KCuHfF7 [Cmcm] was studied in DFT (r2SCAN), where its net moment equals 0.00 μB/atom. monoclinic Cd$_{2}$Ge$_{3}$O$_{8}$ [C2/m] was studied in DFT (r2SCAN), where its field gradient Vzz (Cd) equals -6.01 ×10²¹ V/m² and its field gradient's asymmetry (Cd) equals 0.32. tetragonal Ba$_{2}$CuZn$_{3}$Sn$_{4}$ [P$\bar{4}$m2] was studied in DFT (r2SCAN), where its electrons per atom (filled shells, Ba 5p) equals 6.0, its band centre from the Fermi level (filled shells, Ba 5p) equals -13.67 eV, its electrons per atom (filled shells, Cu 3d) equals 9.8, its band centre from the Fermi level (filled shells, Cu 3d) equals -2.76 eV, its electrons per atom (filled shells, Zn 3d) equals 10 and its band centre from the Fermi level (filled shells, Zn 3d) equals -7.56 eV. The Mössbauer signal from 121Sb nuclei in tetragonal BaCuAgSb$_{2}$ [I$\bar{4}$m2] was studied in r2SCAN+rVV10, where its isomer shift against InSb (Sb) equals 0.44 mm/s, its quadrupole coupling (Sb) equals -13.21 mm/s, its field gradient Vzz (Sb) equals 30.1 ×10²¹ V/m² and its field gradient's asymmetry (Sb) equals 0.06. Within DFT (r2SCAN), NdZnAsO [P4/nmm] is found to have a shear modulus of 40.9 GPa, a Young's modulus of 104 GPa, a Poisson ratio of 0.28, a density of 6.77 g/cm³, a hydrostatic bulk modulus of 76.6 GPa and a universal anisotropy index of 0.69. Within DFT (r2SCAN), orthorhombic Nb$_{3}$NiC [Cmcm] is found to have a resistivity times mean free path along worst axis of 24.2 ×10⁻¹⁶ Ω m². CoRhZnSn [F-43m] was studied in DFT (r2SCAN), where its plasma frequency equals 4.80 eV, its rms Fermi velocity equals 6.71 ×10⁵ m/s and its resistivity times mean free path equals 14.8 ×10⁻¹⁶ Ω m². Within DFT (r2SCAN), monoclinic Pd$_{8}$Ga$_{2}$Sb [C2/m] is found to have a nearest neighbours (Pd–Ga) of 2.47 Å and a nearest neighbours (Pd–Sb) of 2.63 Å. Within DFT (r2SCAN), orthorhombic NiIr [Pnma] is found to have a site moments (Ni) of 0.38 μB and a site moments (Ir) of 0.19 μB. orthorhombic Sc$_{3}$CrC$_{3}$ [Cmcm] was studied in DFT (r2SCAN), where its plasma frequency equals 2.03 eV, its rms Fermi velocity equals 2.48 ×10⁵ m/s, its resistivity times mean free path equals 33.1 ×10⁻¹⁶ Ω m², its lowest plasma frequency equals 1.37 eV, its highest plasma frequency equals 2.89 eV and its resistivity times mean free path along best axis equals 18.1 ×10⁻¹⁶ Ω m². Within DFT (r2SCAN), tetragonal PrCoSi [P4/nmm] is found to have a bulk modulus of 61 GPa. tetragonal Li$_{2}$TlAsS$_{4}$ [I$\bar{4}$2m] was studied in r2SCAN with spin–orbit coupling, where its valence spin splitting equals 17 meV and its conduction spin splitting equals 0.00 meV. Within DFT (r2SCAN), hexagonal LaRh$_{4}$B [P6/mmm] is found to have an electrons per atom (filled shells, La 5d) of 2.0, a band centre from the Fermi level (filled shells, La 5d) of -2.75 eV, an electrons per atom (filled shells, La 4f) of 0.2, a band centre from the Fermi level (filled shells, La 4f) of -1.80 eV, an electrons per atom (filled shells, Rh 4d) of 8.2 and a band centre from the Fermi level (filled shells, Rh 4d) of -2.57 eV. triclinic C$_{22}$H$_{22}$Cl$_{2}$CuN$_{2}$O$_{8}$S$_{2}$ [P$\bar{1}$] was studied in r2SCAN+rVV10, where its site moments (N) equals 0.05 μB, its site moments (Cu) equals 0.56 μB and its site moments (S) equals 0.06 μB. Within r2SCAN+rVV10, triclinic C$_{14}$H$_{18}$Br$_{2}$N$_{2}$Pd [P$\bar{1}$] is found to have an elastic constant (C44) of 11.1 GPa, an elastic constant (C55) of 8.1 GPa, an elastic constant (C66) of 8.5 GPa, an elastic constant (C14) of -0.6 GPa, an elastic constant (C15) of -1.1 GPa and an elastic constant (C16) of -0.2 GPa. Within DFT (r2SCAN), orthorhombic ZrIr [Cmcm] is found to have a states at the Fermi level of 0.33 per eV per atom. Within DFT (r2SCAN), rhombohedral ZnSn(SO$_{4}$)$_{3}$ [R3c] is found to have a mean Bader basin volume (Zn) of 8.3 Å³, a mean Bader basin volume (Sn) of 9.6 Å³, a mean Bader basin volume (S) of 3.5 Å³ and a mean Bader basin volume (O) of 16.0 Å³. VMoP2 [Imm2] was studied in DFT (r2SCAN), where its states at the Fermi level equals 0.50 per eV per atom. Within hybrid DFT (HSE06), monoclinic BaZr$_{2}$F$_{10}$ [C2/c] is found to have a calculated least direct gap of 8.30 eV and a calculated band gap with spin-orbit coupling of 8.29 eV. monoclinic Ba$_{2}$Ag$_{2}$CuMgF$_{14}$ [C2/c] was studied in r2SCAN shifted to the HSE06 gap, where its calculated onset above band gap equals 0.00 eV, its onset of direct absorption at 10 per μm equals 0.68 eV, its direct absorption at 589 nm equals 1.7 per μm and its efficiency of an ideal solar cell 0.5 μm thick by direct absorption equals 18.9 %. Within DFT (r2SCAN), hexagonal Sc$_{3}$Zr$_{3}$RuBi$_{2}$ [P$\bar{6}$2m] is found to have a resistivity times mean free path along worst axis of 31.9 ×10⁻¹⁶ Ω m² and a spin polarisation of current of 15 %. B4 MgSe was studied in r2SCAN+rVV10, where its bulk over shear modulus equals 3.03, its longitudinal sound speed equals 4.72 km/s, its transverse sound speed equals 2.26 km/s, its mean sound speed equals 2.54 km/s, its Debye temperature equals 255 K and its minimum lattice thermal conductivity equals 0.58 W/(m K). tetragonal LaCrFeP$_{2}$ [I$\bar{4}$m2] was studied in DFT (r2SCAN), where its mean interband ε2 from 800 to 2500 nm equals 35. Within r2SCAN+rVV10, triclinic C$_{19}$H$_{14}$Au$_{2}$Cl$_{2}$NP [P$\bar{1}$] is found to have an energy of formation of 0.00 eV/atom. C10H8Cl2Cu2N2 [P21/c] was studied in hybrid DFT (HSE06), where its calculated band gap equals 1.93 eV. Within DFT (r2SCAN), CeCr4Al8 [I4/mmm] (remark: metallic, and in good metals electrons carry most of the heat) is found to have a bulk over shear modulus of 1.07, a longitudinal sound speed of 6.81 km/s, a transverse sound speed of 4.39 km/s, a mean sound speed of 4.82 km/s, a Debye temperature of 563 K and a minimum lattice thermal conductivity of 1.3 W/(m K). tetragonal Li$_{2}$NpPuF$_{8}$ [I$\bar{4}$] was studied in r2SCAN+U, where its nearest neighbours (Li–F) equals 1.90 Å, its nearest neighbours (Pu–F) equals 2.37 Å and its nearest neighbours (Np–F) equals 2.39 Å. LaFeO2(O2) [P-1] was studied in hybrid DFT (HSE06), where its calculated least direct gap equals 3.65 eV. monoclinic SrGe$_{2}$O$_{5}$ [C2/c] was studied in DFT (r2SCAN), where its electron mass (at 7° from the normal to the ab plane) equals 0.34 m_e, its electron mass (along b) equals 0.35 m_e and its electron mass (at 7° from a) equals 0.38 m_e. monoclinic Ac$_{2}$Cu$_{2}$O$_{5}$ [C2/m] was studied in r2SCAN+U, where its energy of formation equals -2.40 eV/atom. hexagonal Mg$_{3}$AuAl$_{3}$Si$_{2}$ [P$\bar{6}$2m] was studied in DFT (r2SCAN), where its shear modulus equals 51.7 GPa, its Young's modulus equals 130 GPa, its Poisson ratio equals 0.26, its density equals 4.29 g/cm³, its hydrostatic bulk modulus equals 88.6 GPa and its universal anisotropy index equals 0.12. orthorhombic TaIrB [Pmma] was studied in DFT (r2SCAN), where its states at the Fermi level per eV per atom of its element (Ta 5d) equals 0.52, its states at the Fermi level per eV per atom of its element (Ir 5d) equals 0.31 and its states at the Fermi level per eV per atom of its element (B 2p) equals 0.11.